Simulation summary

We ran HLE17 on N<sub>3</sub>P<sub>5</sub>Sn<sub>4</sub> (space group #146) and found that its density of states within about 0.4 eV of the Fermi level is 0.225 states/eV per atom.
When Cd<sub>4</sub>Cu<sub>4</sub>S<sub>7</sub>Se (space group #156) is calculated with r2SCAN meta-GGA, the density of states within about 0.4 eV of the Fermi level is 0.629 states/eV per atom.
We ran r2SCAN meta-GGA on BaSi<sub>2</sub> (space group #194) (on the lattice of SrSi2) and found that its density of states within about 0.4 eV of the Fermi level is 0.309 states/eV per atom, its Drude plasma energy (mean over directions) is 3.957 eV, its Drude plasma energy (in the basal plane) is 4.121 eV, its Drude plasma energy (along c) is 3.605 eV, its resistivity times mean free path, ρλ (mean over directions) is 22.21 10⁻¹⁶ Ω m² and its resistivity times mean free path, ρλ (in the basal plane) is 21.15 10⁻¹⁶ Ω m².
We ran r2SCAN meta-GGA on Mo<sub>2</sub>SSe<sub>7</sub>Sn<sub>2</sub> (space group #156) (on the lattice of Ti2Mo2SSe7) and found that its density of states within about 0.4 eV of the Fermi level is 0.305 states/eV per atom.
We ran HSE06 hybrid DFT on Co<sub>2</sub>Cu<sub>2</sub>NiTa (space group #44) (remark: doubtful: the cell isn't fully relaxed) and found that its density of states within about 0.4 eV of the Fermi level is 0.313 states/eV per atom, its spin polarisation near the Fermi level is 17.28 %, its largest spin moment on one atom is 1.859 μB and its energy of mixing from TaNiCu4 and TaNiCo4 in the F-43m structure is 35.86 meV/atom.
When B<sub>4</sub>Ba<sub>2</sub>CoIr<sub>2</sub>Rh (space group #21) is calculated with HSEsol, the density of states within about 0.4 eV of the Fermi level is 0.171 states/eV per atom, the shear modulus (Hill average) is 66.61 GPa, the Young's modulus (Hill average) is 166.0 GPa, the highest zone-centre vibration of the computed cell is 774.4 cm⁻¹, the energy of mixing from BaIrRhB2 and BaIrCoB2 in the I-4m2 structure is 1.821 meV/atom and the Poisson's ratio (Hill average) is 0.246.
When FeSe<sub>2</sub>TaTe (space group #6) is calculated with rVV10 (remark: not the ground state), the density of states within about 0.4 eV of the Fermi level is 0.595 states/eV per atom, the spin polarisation near the Fermi level is 2.30 %, the shear modulus (Hill average) is 20.68 GPa, the Young's modulus (Hill average) is 52.49 GPa, the highest zone-centre vibration of the computed cell is 285.8 cm⁻¹ and the largest spin moment on one atom is 1.901 μB.
When Ba<sub>3</sub>O<sub>9</sub>Sc<sub>2</sub>Zr (space group #164) (+4.5% biaxial strain in the (11-20) plane, other dimensions held) is calculated with GGA-PBEsol, the density of states within about 0.4 eV of the Fermi level is 0.827 states/eV per atom and the mean in-plane stress, positive in tension is 11.30 GPa.
When AuAsS (space group Pnma) (on the lattice of CuAsS) is calculated with vdW-DF-cx, the density of states within about 0.4 eV of the Fermi level is 0.199 states/eV per atom.
When Rh<sub>2</sub>SnTi (space group #69) is calculated with MS0, the density of states within about 0.4 eV of the Fermi level is 0.405 states/eV per atom.
When Co<sub>4</sub>Ga<sub>3</sub>In<sub>3</sub>Mn<sub>2</sub> (space group #139) is calculated with rVV10, the density of states within about 0.4 eV of the Fermi level is 0.630 states/eV per atom, the spin polarisation near the Fermi level is -12.64 % and the largest spin moment on one atom is 2.561 μB.
We ran GGA-PBEsol on Au<sub>4</sub>Pt<sub>4</sub>Rh (space group #139) and found that its density of states within about 0.4 eV of the Fermi level is 1.143 states/eV per atom, its shear modulus (Hill average) is 53.14 GPa, its Young's modulus (Hill average) is 148.1 GPa, its elastic constant C11 is 320.1 GPa, its elastic constant C12 is 159.3 GPa and its elastic constant C13 is 211.5 GPa.
When 1T-NbS<sub>2</sub> is calculated with r2SCAN+rVV10, the density of states within about 0.4 eV of the Fermi level is 0.517 states/eV per atom.
When AlBaSnZn<sub>2</sub> (space group #42) is calculated with r2SCAN+D3(BJ), the density of states within about 0.4 eV of the Fermi level is 0.324 states/eV per atom.
When SeTeV<sub>4</sub> (space group #74) is calculated with BEEF-vdW, the density of states within about 0.4 eV of the Fermi level is 0.874 states/eV per atom and the energy of mixing from V2Se and V2Te in the P4/nmm structure is -3.014 meV/atom.
When AlGa<sub>4</sub>InN<sub>4</sub>PSb (space group #8) is calculated with SOGGA, the density of states within about 0.4 eV of the Fermi level is 0.183 states/eV per atom.
We ran EV93 on Al<sub>4</sub>Fe<sub>4</sub>GaZn<sub>3</sub> (space group #44) and found that its density of states within about 0.4 eV of the Fermi level is 0.822 states/eV per atom.
When Ba<sub>4</sub>PdPtSr<sub>6</sub> (space group #12) is calculated with WC, the density of states within about 0.4 eV of the Fermi level is 0.851 states/eV per atom and the energy of mixing from Ba2Sr3Pd and Ba2Sr3Pt in the Immm structure is -1.746 meV/atom.
We ran DFT-LDA on TiNbPd4 (space group Cmmm) and found that its density of states within about 0.4 eV of the Fermi level is 0.576 states/eV per atom.
When GeSn (space group #53) is calculated with DFT-LDA, the density of states within about 0.4 eV of the Fermi level is 0.097 states/eV per atom.
When AuCu<sub>2</sub>Nb<sub>3</sub>Zn<sub>6</sub> (space group #65) is calculated with BEEF-vdW, the density of states within about 0.4 eV of the Fermi level is 0.419 states/eV per atom and the energy of mixing from NbCuZn2 and NbAuZn2 in the P4/mmm structure is -1.504 meV/atom.
We ran GGA-PBEsol on MgTi2O4 (space group Fd-3m) (+3% biaxial strain in the (110) plane) and found that its density of states within about 0.4 eV of the Fermi level is 0.614 states/eV per atom, its energy relative to the unstrained cell is 15.61 meV/atom and its mean in-plane stress, positive in tension is 7.760 GPa.
We ran WC on AlCaCoSr (space group #8) and found that its density of states within about 0.4 eV of the Fermi level is 0.871 states/eV per atom.
When FeIr<sub>4</sub> (space group #87) is calculated with r2SCAN meta-GGA (remark: not the ground state), the density of states within about 0.4 eV of the Fermi level is 0.781 states/eV per atom, the spin polarisation near the Fermi level is -2.41 % and the largest spin moment on one atom is 3.248 μB.
We ran HSE06 hybrid DFT on MoNbV<sub>4</sub> (space group #119) and found that its density of states within about 0.4 eV of the Fermi level is 0.431 states/eV per atom, its highest zone-centre vibration of the computed cell is 410.2 cm⁻¹ and its energy of mixing from NbV2 and MoV2 in the Fd-3m structure is -48.42 meV/atom.
When GeRu<sub>4</sub>Zr<sub>3</sub> (space group #229) is calculated with rev-vdW-DF2, the density of states within about 0.4 eV of the Fermi level is 0.244 states/eV per atom and the energy of mixing from RuGe and RuZr in the Pm-3m structure is -63.90 meV/atom.
We ran TPSS on AlTi (space group #51) and found that its density of states within about 0.4 eV of the Fermi level is 0.939 states/eV per atom.
When CuIrRhW (space group #22) is calculated with GGA-PBEsol, the density of states within about 0.4 eV of the Fermi level is 0.481 states/eV per atom.
We ran HSE06 hybrid DFT on Mn<sub>3</sub>Si (space group #223) and found that its density of states within about 0.4 eV of the Fermi level is 0.403 states/eV per atom, its spin polarisation near the Fermi level is -25.12 % and its largest spin moment on one atom is 4.047 μB. When Mn3Si (D0_3, Fm-3m) is measured, the ordered moment is 0.19 μB (for Mn, 4.2 K, B/D sites).
When Nb<sub>3</sub>O<sub>8</sub>W (space group #221) (+1.6% uniaxial strain along [111]) is calculated with r2SCAN+SOC, the density of states within about 0.4 eV of the Fermi level is 1.079 states/eV per atom, the energy relative to the unstrained cell is 1.039 meV/atom and the uniaxial stress, positive in tension is 2.412 GPa.
We ran vdW-DF on Ir<sub>2</sub>MnRuV<sub>2</sub> (space group #107) and found that its density of states within about 0.4 eV of the Fermi level is 1.185 states/eV per atom, its spin polarisation near the Fermi level is -21.68 % and its largest spin moment on one atom is 3.567 μB.
When B2 TiCo (space group Pm-3m) is calculated with AM05 (remark: doubtful: the run may have ended in a false, metastable or unconverged electronic or spin state), the density of states within about 0.4 eV of the Fermi level is 1.352 states/eV per atom and the largest spin moment on one atom is 0.000 μB.